DFT results

Calculations on Suzuki phase Li6MgF8 (biaxially strained by +1% in the (110) plane) with PBEsol+D3 yield an electron effective mass m* of 0.72 m₀.